First-principles data

PET-OMAD-S (machine-learned potential) run on Pb₅C₃Ge₂ (space group R3m, rhombohedral) (remark: without LO-TO splitting) finished: ω_max(Γ) = 526 cm^-1
DFT (PBEsol) run on GeSi2N4 (space group Pm), -0.5% biaxial strain in the (100) plane finished: atomic volume = 11.1 Å^3/atom
rev-vdW-DF2 run on NbPI (space group P6̄m2, hexagonal), pressurized to 1.5 GPa finished: electronic density of states near the Fermi level (within about 0.2 eV) = 0.652 states/eV per atom
DFT (PBE) run on bixbyite yttrium(III) oxide finished: cell length a = 10.66 Å, volumetric mass density = 4.955 g/cc, mean nearest-neighbour distance = 2.263 Å, shortest interatomic distance involving Y = 2.260 Å [experiment: a = 10.6 Å, density 5.03 g/cm³ (cubic, theoretical density)]
DFT (PBE) run on In₃Cu₅O₄ (space group Cm, monoclinic), pressurized to 5 GPa (remark: doubtful) finished: electronic density of states near the Fermi level (within about 0.4 eV) = 0.195 states/eV per atom
DFT-LDA run on InLiO (space group P4/mmm), +1.5% biaxial strain in the (001) plane finished: atomic volume = 13.2 Å^3/atom
MACE-MPA-0 (machine-learned potential) run on In₄SiO₈ (space group C2/m, monoclinic) finished: atomic volume = 13.6 Å^3/atom
DFT (PBEsol) run on Mn2HgSeTe2 (space group P3m1), on the lattice of Zn2HgSeTe2 finished: electronic density of states near the Fermi level (within about 0.2 eV) = 0.371 states/eV per atom, spin polarization P close to the Fermi level = -44.45 %, largest on-site spin moment = 4.272 μB
DFT (PBE) run on Pb₂ZrSnSe₆ (space group Cm, monoclinic) finished: calculated energy band gap = 0.71 eV
DFT (PBEsol) run on rhodium ditelluride (space group Pnnm, orthorhombic) finished: cell length a = 5.395 Å, b-axis lattice constant = 6.402 Å, lattice parameter c = 4.071 Å, volumetric mass density = 8.458 g/cc, mean nearest-neighbour distance = 2.640 Å, shortest Te nearest-neighbour distance = 2.640 Å [experiment: RhTe2 (pyrite, Pa-3): density 8.89 g/cm³ (polycrystal, X-ray density from lattice parameter)]
rSCAN run on Sr₂ZrPbO₆ (space group P4/mmm, tetragonal) (remark: doubtful: it includes the strain energy of another functional's geometry) finished: formation enthalpy = -2.73 eV atom⁻¹
DFT (PBEsol) run on BaPbZr₂O₆ (space group Amm2, orthorhombic), -3% (100) biaxial strain, out-of-plane dimension fixed finished: energy relative to the unstrained structure = 34.05 meV/atom, mean in-plane stress (negative in compression) = -13.18 GPa
DFT (PBE) run on KGaF4 (space group I-4m2) (remark: without LO-TO splitting) finished: ω_max(Γ) = 590 cm^-1
PET-OMAD-S (machine-learned potential) run on HgZn3Se4 (space group P3m1) (remark: without LO-TO splitting) finished: ω_max(Γ) = 231 cm^-1
HSE06 hybrid DFT run on ScB5N6 (space group R32), at 1.5 GPa finished: calculated energy band gap = 3.67 eV
PET-OMat-S (machine-learned potential) run on AuCuCoSn (space group P3m1, trigonal) finished: single-crystal elastic constant C44 = 33.08 GPa, Voigt-Reuss-Hill Poisson ratio ν_VRH = 0.404, isotropic aggregate V_P = 3.467 km/s, polycrystalline transverse sound velocity = 1.394 km/s, Debye temperature (elastic) = 181.1 K